Sc2OsGa [#225]
functional: r²SCAN
rigidity modulus: 55 GPa
Young's modulus of elasticity: 146 GPa

CuSc2Hf2N5 [#166]
functional: r²SCAN
rigidity modulus: 77 GPa
Young's modulus of elasticity: 207 GPa